| formula | space group | system | functional | remark | result |
|---|---|---|---|---|---|
| vanadium–lead neutral-atom pair in isolation | - | head-on approach along the lowest potential curve found, at the stated c.m. energy | scalar-relativistic ωB97M-V | not checked against measurements | closest-approach distance at 300 eV 0.894 Å; closest-approach distance at 1000 eV 0.654 Å; closest-approach distance at 3000 eV 0.4684 Å |
| reaction Ta((CH3)3CN)(N(CH3)2)(NH)* → Ta((CH3)3CN)(N(CH3)2)N* + H* on N-terminated ε-TaN(10-11) | - | - | rev-vdW-DF2 | this method puts whole depositions too far uphill | reaction energy with each species adsorbed separately -0.56 eV |
| CHC on Ru(101̄5) | - | periodic surface cell of 1.35 square nanometres | rev-vdW-DF2 | the surface itself rearranges | φ (coverage 11.1 nm⁻²) 3.98 eV; Bader net charge per adsorbed species (mean) at 11.1/nm² -0.56 e |
| wurtzite Al₀.₆₇Sc₀.₃₃N with 16.7% B on the cation sublattice | - | ε = +2% (biaxial), (0001) film, Al₂₄Sc₁₆B₈N₄₈ SQS supercell, collective wurtzite-to-wurtzite inversion via the layered-hexagonal geometry | GGA-PBEsol | - | spontaneous polarization Ps (half the switched charge along c) 84.4 μC cm⁻² |
| antipolar orthorhombic (Pbca) ZrO2 with La on 12.5% of the cation sites and compensating vacancies on 3.12% of the O sites, with the dopants filling adjacent cation planes in turn, normal to the polar phase's b axis | - | supercell of Zr₂₈La₄O₆₂, σij = 0 for all components | r2SCAN+rVV10 | not checked against measurements | calculated Eg (counting any defect levels) 3.73 eV |
| bare Mo(110) surface relative to amorphous SiO₂ with 4.1 OH nm⁻² | - | initial uptake of bis(cyclopentadienyl)dihydridomolybdenum after the inhibitor bis(dimethylamino)dimethylsilane (100 Pa; a full layer wherever it stays), precursor pressure of 10 Pa | transition-state theory on r2SCAN+rVV10 (no better than guessing on published processes) | this method missed its lab check on sticking probabilities; first steps on ideal surfaces, not a film's selectivity; one patch of a glass that a learned potential made; the slab has a lower form; this approach missed its lab check on selectivity; uptake on Mo(110) is rough; uptake on SiO2 is rough | decadic logarithm of the uptake rate ratio r(Mo(110))/r(SiO₂) at 150 °C 18.9; decadic logarithm of the uptake rate ratio r(Mo(110))/r(SiO₂) at 250 °C 15.2; decadic logarithm of the uptake rate ratio r(Mo(110))/r(SiO₂) at 350 °C 12.7 |
| aqueous conversion of [In(C2H6O2)(H2O)5]³⁺ (octahedral, singlet, ligand bound by 1 alcohol OH, protonated at alcohol O and coordinated alcohol O) to [In(C2H6O2)(H2O)6]³⁺ (capped trigonal prismatic, singlet, ligand bound by 1 alcohol OH, protonated at alcohol O and coordinated alcohol O) | - | balanced by liquid water; ligand, in any protonation state: ethylene glycol | r2SCAN-D4/SMD//B3LYP-D4 with no outer waters | not checked against measurements | standard Gibbs energy change (ΔG°, 25 °C) 7.4 kJ/mol |
| InGaZnO₄ | P2/m | defect pair of a Ga-site vacancy and Hf substituting for In, Ga and Zn ordered in rows, charge -2, on the In site with 6 O at 2.15 to 2.21 Å, atom: Hf with 7 O at 1.97 to 2.41 Å, part of the defect | r2SCAN ΔSCF | such values missed their lab check, which had only other elements; the frozen core may make Hf's shifts 10 to 20% too large | Hf 4f core-level binding energy shift relative to substitutional Hf on the Ga site in charge state +1 -0.78 eV; Hf 4f initial-state CLS vs. Hf_Ga (q = +1) -0.70 eV; final-state contribution to the Hf 4f core-level shift relative to Hf on the Ga site in charge state +1 -0.08 eV |
| SiC | P63mc | S on Si's site at the triple Shockley stacking fault (5,3) on (0001), 4H polytype, Zhdanov numbers counted towards the Si face, charge 0 | r2SCAN (VASP) | - | V_rel (far from the fault) 3.9 Å³ |
| wurtzite-type Zn₀.₆₇Mg₀.₃₃O containing Al at 12.5% of cation sites and charge-balancing cation vacancies at 6.25% of cation sites | - | zero external stress, random alloy modelled by one Zn₂₃Mg₁₆Al₆O₄₈ SQS, no domain walls | r²SCAN | not checked against measurements | stiffness matrix element C11 190 GPa; stiffness matrix element C12 105 GPa; stiffness matrix element C13 89 GPa; stiffness matrix element C33 158 GPa; stiffness matrix element C44 44 GPa |
| CoSi | P2₁3 | free-standing (100) nanofilm (thickness 1.75 nm), thickness 32 atomic layers, Co and Si outermost on each face, cut 1.32 Å above the subsurface Co/Si layer, 300 K, current flow in the less conducting <100> direction of the film plane, resolved by atomic-sphere projection | r²SCAN | magnetic here, unlike the bulk, perhaps spuriously; functionals differ widely on its moments | relative contribution of atomic layer 31 from the top (cobalt) to the ballistic conductance 12.1 %; relative contribution of atomic layer 32 from the top (silicon) to the ballistic conductance 1.9 % |
| boron incorporated interstitially at a Σ = 5 symmetric tilt boundary ((210) boundary plane, [001] rotation axis) in NiAl with the CsCl structure | - | segregant areal density 1.36 nm^-2 | r2SCAN + Landauer transport | this method missed its lab check on pure metals' clean boundaries; may not be converged | change in specific resistance relative to the clean grain boundary 0.001 fΩ m²; AR 0.818 fΩ m²; mean probability of electron backscattering at the interface 45.4 %; area-normalized Landauer conductance 0.5551 ×10¹⁵ S/m² |
| an O vacancy near the interface of amorphous Al2O3 on amorphous SiO2 | - | 4.4 Å into the amorphous Al2O3 from interface 1, at a site bonded to 3 Al | HISS | one site in one model; a metastable level in HSE06; includes a wider rearrangement of the stack; the same calculation in HSE06 missed its lab check | Et − Ev (+1/0), a-Al₂O₃ 4.22 eV |
| amorphous Si3N4 with 4.3 F and 4.3 NH per nm² | - | reaction Mo(CO)6 → Mo(CO)5* + CO, 1.16 nm² cell, gas at 10 Pa | transition-state theory on HSE06-D3(BJ)//r2SCAN+rVV10 | not checked against measurements; its edge-sharing tetrahedra may be unusually reactive; one patch of a glass that a learned potential made; the slab has a lower form | Arrhenius activation energy for product desorption into the gas phase at 250 °C 0.18 eV; log10 of the first-order rate constant for desorption of the gaseous product in s⁻¹ at 250 °C 12.7 |
| HNEtMe adsorbed on amorphous Al2O3 with 7.2 OH per nm² | - | coverage 0.90 per nm², intact | r2SCAN+rVV10 | not checked against measurements; one small patch, and a learned potential made the glass; the surface is metastable, as it has a lower form | adsorption energy E_ads (negative = exothermic) -1.50 eV |
| Hf(NH2)I adsorbed on Hf/N-terminated HfN(100) | - | - | rev-vdW-DF2 | the program warned about an electronic state | shortest Hf-N distance (adsorbate Hf, surface N) 2.07 Å; nearest-neighbor distance from adsorbate Hf to surface Hf 3.10 Å; shortest I-Hf distance (adsorbate I, surface Hf) 3.08 Å; shortest N-Hf distance (adsorbate N, surface Hf) 2.32 Å; intra-adsorbate Hf–I bond length 2.84 Å; intra-adsorbate Hf–N bond length 2.14 Å |
| HfAl | Cmcm | interstitial C | r2SCAN + defect scattering theory | not checked against measurements | orientationally averaged specific residual resistivity (dilute limit) 13.9 μΩ cm per at.%; residual resistivity increase per at.% of defects along [100], dilute limit 7.94 μΩ cm per at.%; dilute-limit defect resistivity per at.% for current along b 18.5 μΩ cm per at.%; dilute-limit defect resistivity per at.% for current along c 15.3 μΩ cm per at.% |
| amorphous SiO₂ surface bearing 4.1 OH groups per nm² | - | reaction O-[C5H15N2Si]* + Hf(NMe2)4 → O-Hf(NMe2)3* + [C5H15N2Si]NMe2 (Hf(NMe2)4 = tetrakis(dimethylamido)hafnium) at a full inhibitor layer of tris(dimethylamino)(methyl)silane (bound by SiMe(NMe2)3 + H* → SiC5H15N2* + C2H7N; 1.4 per nm²), 1.45 nm² periodic slab model | ωB97M-V//r2SCAN+rVV10 | not checked against measurements; one patch of a glass that a learned potential made; the slab has a lower form | ΔEr for forming the adsorbed products from the non-interacting reactants -0.72 eV |
| cyclopentadiene dehydrogenation (C5H6* → C5H5* + H*) on N/Ti-terminated TiN(100) | - | - | RPBE//rev-vdW-DF2 | not checked against measurements | reaction energy with each species adsorbed separately -0.14 eV |
| the MnP-type PtSi(010) / 4 atomic planes of hcp Ru(0001) / MnP-type PtSi(010) junction | - | listed from the bottom up, matched at 3:16:3 surface cells, strained by up to 3.1%, each crystal's close-packed rows turned from the last one's by 8° then 8° | PBEsol + Landauer transport | the same calculation in r2SCAN missed its lab check on sharp joins of pure metals; an idealized interface; a lower structure may exist | AR 3.58 fΩ m²; mean probability of electron backscattering at the interface 60.5 %; area-normalized Landauer conductance 0.1687 ×10¹⁵ S/m² |
| the gas-phase reaction InH2(OiPr) → InH + iPrOH | - | - | r2SCAN-D4//PBE0-D3(BJ) | not checked against measurements | enthalpy of reaction at 298 K 55.1 kJ/mol |
| BaAu | Pnma | relaxed using the r2SCAN functional, b the shortest axis and a the longest | PBEsol + Boltzmann transport with a constant relaxation time | the same calculation in r2SCAN missed its lab check on Hall coefficients for a constant mean free path; the mean Hall coefficient's sign depends on the scattering that is assumed | low-field Hall coefficient R0 for H ∥ a at T = 295 K 3.02 ×10⁻¹⁰ m³/C; weak-field ordinary Hall coefficient at 295 K with the magnetic field along the b axis -3.14 ×10⁻¹⁰ m³/C; initial slope dρ_H/dB of the ordinary Hall resistivity at 295 K for B ∥ c (negative if electron-like) 10.8 ×10⁻¹⁰ m³/C; orientationally averaged weak-field ordinary Hall coefficient at 295 K 3.56 ×10⁻¹⁰ m³/C |
| substitutional Ti at the Ta site 4.2 Å below the Si-terminated TaSi₂(101̄2) surface | - | - | RPBE on rescaled rev-vdW-DF2 geometries | the same calculation in rev-vdW-DF2 missed its lab check on pure metals | formation energy of substitutional Ti on the Ta site (referenced to the elemental solids) -0.17 eV |
| wurtzite GaN with B on 16.7% of the cation sites | - | (0001) film at +2% biaxial strain, one quasi-random Ga40B8N48 cell | r2SCAN+rVV10 | - | mean qB(Ga) 1.66 e; mean qB(B) 2.22 e; mean qB(N) -1.75 e |